Calculated properties

bare TiN(111), ending in Ti, surface Ti atom (bonded to 3 N; level with the surface's top heavy atom; one of 12 alike) / RPBE ΔSCF on r²SCAN+rVV10 geometries (remark: its lab check passed, but had no case like this) / Ti 2p3/2 binding energy shift relative to the substrate peak -0.81 eV
bare C54-TiSi2(001), surface Ti atom (bonded to 8 Si, and to Cl of the adsorbate; level with the adsorbate-free surface's top heavy atom; one of 2 alike) beside intact adsorbed SiCl4, coverage 0.64 per nm² / r²SCAN ΔSCF on r²SCAN+rVV10 geometries (remark: its lab check passed, but had no case like this; the thin slab distorts; the surface is metastable, as it has a lower form; at best metastable, as a reacted form is lower) / Ti 2p3/2 binding energy shift relative to the substrate peak 0.46 eV / Ti 2p3/2 initial-state shift vs. the substrate line 0.83 eV / final-state contribution to the Ti 2p3/2 core-level shift relative to the substrate peak -0.37 eV
hydroxylated anatase TiO2(001), with 4.7 terminal OH per nm², surface Ti atom (bonded to 5 O, and to N of the adsorbate; 1.4 Å below the adsorbate-free surface's top heavy atom) beside reacted Hf(NMe2)4 (turned into C8H25HfN4 (with H from the slab, on O and Ti)), coverage 0.78 per nm² / PBEsol ΔSCF on r²SCAN+rVV10 geometries (remark: its lab check passed, but had no case like this; the real surface's full reconstruction is left out; other products may be lower; less sure, as electrons probably drifted into a level that the hole pulls down; less sure for a transition metal in a compound) / Ti 2p3/2 binding energy shift relative to the substrate peak -0.29 eV